Computed values

DFT (PBEsol) run on YPd2Ge in Pnma, crystal structure from r²SCAN, lattice constants ordered c < b < a finished: ballistic conductance per area (across the (001) plane) = 0.185 ×10¹⁵ S/m², ballistic conductance per area (across the (100) plane) = 0.230 ×10¹⁵ S/m², ballistic conductance per area (across the (010) plane) = 0.304 ×10¹⁵ S/m², ballistic conductance per area (across the (110) plane) = 0.259 ×10¹⁵ S/m², ballistic conductance per area (across the (101) plane) = 0.207 ×10¹⁵ S/m², ballistic conductance per area (across the (011) plane) = 0.232 ×10¹⁵ S/m²
LAK on r²SCAN geometries run on amorphous 4:1:1 indium-gallium-zinc oxide, O atom (bonded to 3 In and 1 Zn at 2.14 to 2.19 Å) (the higher in coupling of 2 such), undefected host, quenched structure no. 2 (remark: such values missed their lab check; a learned potential made the glass) finished: quadrupole coupling C_Q of ¹⁷O = 3.18 MHz
r²SCAN-D4//ωB97X-D3(BJ) run on gas-phase dissociative electron attachment e⁻ + InMeCl2 → InMeCl + Cl⁻ (remark: not checked against measurements) finished: thermochemical threshold energy at 0 K = 0.30 eV
one-shot HSE06 on r²SCAN+rVV10 orbitals and geometries run on free-standing (-111) slab of monoclinic (P21/c) ZrO2 with 5 cation layers, added O coverage of 4 per 44 Å² on each face, bound as peroxide (remark: not checked against measurements; the k-mesh can miss a band edge) finished: electron affinity (from the bulk band edge, mean of both faces) = 4.23 eV
rev-vdW-DF2 run on bare Ag(111), ordered monolayer of the thiol C18H38S (R-SH → RS* + ½ H2, R = octadecyl), 3.97 molecules per nm², 2 per cell (remark: this kind of calculation missed its lab check; without the metal adatoms that real thiolates bind; such tilts were far too large) finished: mean tilt of the tails from the surface normal = 48 degrees
r²SCAN+rVV10//rev-vdW-DF2 run on surface reaction CH3CH(CH2)NC(CH3)NCH(CH3)CH3_ads → CH3CH(CH3)NC(CH3)NC(CH2)CH3_ads + H_ads on CoSi(100), Co/Si termination (remark: the same calculation in rev-vdW-DF2 missed its lab check; the barrier may be too low, as DFT didn't follow the whole path; the slab's lower magnetic state isn't used) finished: activation barrier from the adsorbed reactant = 0.76 eV
r²SCAN+rVV10 run on (-111) face of β-ZrF4, top Zr atom (originally bonded to 6 F) carrying 3 CH3 (the surface has 3 F fewer), 1.80 nm² slab cell finished: Bader charge of the Zr atom = 2.51 e, total Bader charge of the ligands = -1.43 e, outward displacement of the Zr atom = 0.34 Å, length of the Zr atom's shortest bond to the surface = 2.08 Å, number of the Zr atom's remaining bonds to the surface = 4
r²SCAN+rVV10 run on tetragonal (P42/nmc) HfO2 with Ce on 6.25% of the cation sites, with the dopants filling adjacent cation planes in turn, normal to the polar phase's c axis, stress-free, Hf30Ce2O64 cell (remark: this method missed its lab check) finished: energy relative to the polar Pca21 phase = 64.2 meV per formula unit
r²SCAN+rVV10 run on unsupported (010) nanosheet comprising 7 cationic layers of orthorhombic Pca21-HfO2, bulk polarization along c, pristine surfaces (remark: not checked against measurements) finished: mean bond length in cation layer 1 (counted from the face with the higher vacuum level) = 2.075 Å, mean bond length in cation layer 2 (counted from the face with the higher vacuum level) = 2.127 Å, mean bond length in cation layer 3 (counted from the face with the higher vacuum level) = 2.135 Å, mean bond length in cation layer 4 (counted from the face with the higher vacuum level) = 2.134 Å, mean bond length in cation layer 5 (counted from the face with the higher vacuum level) = 2.130 Å, mean bond length in cation layer 6 (counted from the face with the higher vacuum level) = 2.138 Å
r2SCAN meta-GGA run on diffusion of the Mo vacancy along the (211) twin boundary in C11b MoSi2 (remark: not checked against measurements) finished: segregation energy from the same defect in bulk MoSi2 (negative if bound) = -0.70 eV
r²SCAN on r²SCAN+rVV10 geometries run on adsorbate-free CoSi2(111) cut to expose an intact Si-Co-Si sandwich layer, N atom (bonded to 2 C and Si, and to Si of the surface) of intact adsorbed SiMe3(NMe2), areal coverage of 0.91 per square nanometer finished: Bader charge of N (ground state) = -1.55 e, Bader charge of N (with the core hole, counting its charge) = -1.35 e, adsorbate's gain of Bader electrons with the core hole (which overstates the charge transfer) = 0.34
LAK on r²SCAN geometries run on ZnO (P63mc) with I on 6.25% of the O sites (2.6×10²¹ cm⁻³), periodic array of neutral dopants, at the undoped r2SCAN lattice, no spin-orbit coupling (remark: not checked against measurements) finished: dopant scattering potential for electrons (rms matrix element times cell volume, between states 0.60 Å⁻¹ apart and 1.05 eV from the band edge) = 110 eV Å³
ωB97M-V//r²SCAN+rVV10 run on hexacoordinate site on the (01-12) face of GaF3, reaction Ga* + F* + HCl(g) → GaCl* + HF(g) at a top Ga atom (originally bonded to 6 F), 2.01 nm² slab cell (remark: not checked against measurements) finished: reaction energy of the ligand's uptake = -0.26 eV
harmonic transition-state theory on optB88-vdW//rev-vdW-DF2 run on reaction Ti(CH3)Cl3* + Si* → Ti(CH3)Cl2* + SiCl* on Si-terminated C49-TiSi2(021) (axes a < c < b) (remark: the same calculation in rev-vdW-DF2 missed its lab check on barriers; the surface itself rearranges) finished: log10 of the backward rate constant in s⁻¹ (300 °C, per site at unit coverages) = 0.5
r²SCAN+rVV10 run on F-covered Re(0001) (3.8 F atoms per nm² on the terrace), etch step *ReF3 + *F → ReF4(g) (the Re is an adatom, and takes F from the terrace), 1.05 nm² slab cell (remark: the open-shell product is less sure) finished: zero-point correction to the reaction energy (to the separated products) = -0.01 eV
r²SCAN+rVV10 with PBEsol's Born charges and ε∞ run on perovskite-phase LaScO3, (001)-oriented film under -1% biaxial strain, space group P21/m, pseudocubic axes with a ≤ b, single domain, 0 K, constant strain (remark: not checked against measurements) finished: mean static permittivity = 28.5, static permittivity normal to the film = 30.6, static permittivity along a = 27.0, static permittivity along b = 28.0, static permittivity along c = 30.6
HSE06 on r²SCAN geometries run on amorphous Ga-Zn oxide (Ga:Zn = 2:1), O atom (bonded to 1 Ga and 3 Zn; 3.32 Å from the defect) at an O vacancy (charge 0; the missing O was bonded to 1 Ga and 2 Zn; nearest metals Zn at 1.3 Å, Ga at 1.8 Å, Zn at 2.8 Å, Ga at 3.0 Å and Zn at 3.1 Å) (remark: such values missed their lab check; a learned potential made the glass; includes a lasting rearrangement of the glass) finished: quadrupole coupling C_Q of ¹⁷O = 1.52 MHz
PBE0-D3(BJ)//ωB97X-D3(BJ) run on gaseous Co(CO)(NO)(OH2), name: aqua(carbonyl)(nitrosyl)cobalt (remark: not checked against measurements) finished: vertical ionization energy = 6.99 eV, adiabatic ionization energy = 6.74 eV, vertical electron affinity = 0.42 eV, adiabatic electron affinity (the anion is in loosely held pieces) = 1.16 eV
r²SCAN on r²SCAN+rVV10 geometries run on pristine ruthenium (0001) substrate, C atom (bonded to O and 2 C, and to Ru of the surface; C-O 1.42 Å, C-C 1.44 to 1.50 Å, C-surface Ru 2.11 Å) of intact adsorbed hexafluoroacetylacetone (enol), areal coverage of 0.99 per square nanometer finished: Bader charge of C (ground state) = 0.41 e, Bader charge of C (with the core hole, counting its charge) = -0.55 e, adsorbate's gain of Bader electrons with the core hole (which overstates the charge transfer) = 0.82
ωB97M-V without VV10//ωB97X-D3(BJ) run on gaseous BrO2, name: bromine dioxide finished: dipole moment = 2.90 D
r²SCAN+rVV10 run on vacancy-compensated Ca-doped HfO2 (monoclinic, P21/c) with 3.12% Ca on cation sites and 1.56% vacancies on O sites, epitaxially strained to the (111) plane of the polar phase at +2% biaxial strain, in its own lowest-energy orientation, single Hf31CaO63 SQS finished: mean Born effective charge of Ca = 2.59 e, mean Born effective charge of Hf = 5.13 e, mean Born effective charge of O = -2.56 e
B3LYP-D4/C-PCM run on the aqueous oxidation of the Si-Si bond of SiH2-SiH2 in the ring SiH2(SiH2)3 (a cluster model of amorphous silicon) by H2O2, 3 further explicit waters, etchant at 1 mol/L, one-step oxidation (remark: this method missed its lab check) finished: Gibbs energy rise at 25 °C (between the two points that set ωB97M-V's barrier) = 109.5 kJ/mol
ωB97M-V//PBE0-D3(BJ) run on gaseous WCl2 (remark: a ground state's spin is unsure) finished: ground-state spin multiplicity = 5
ωB97M-V//ωB97X-D3(BJ) run on gas-phase dissociative ionization e⁻ + MoCp(OMe) → Mo(OMe) + Cp⁺ + 2 e⁻ (remark: not checked against measurements) finished: thermochemical threshold energy at 0 K = 12.53 eV